Calculations on PtNi2Cu3 (space group No. 8) with BEEF-vdW yield a calculated band gap of 0.0 eV.

Calculations on the neutral selenium vacancy (site 6 of 7) in TaW3SSe7 (space group No. 8) (24 atoms/cell) with TASK (remark: doubtful: the cells may differ in a second way, such as a distortion that only some of them made, so their differences needn't come from the stated change) yield a DOS near EF (about ±0.4 eV) of 0.196 states/eV per atom.

With r2SCAN+D3(BJ), we obtain for a neutral Al vacancy in AlB6N7 (space group C2) (56-atom cell) a net spin magnetic moment per cell of 3 Bohr magnetons and a largest local spin magnetic moment μ_spin of 0.448 Bohr magnetons.

Calculations on the (010) surface of CsKC2 (space group Pnma) (14.6 Å film) with r2SCAN+SOC (remark: doubtful: it includes the strain energy of another functional's geometry) yield a surface energy σ of 0.3 J m-2.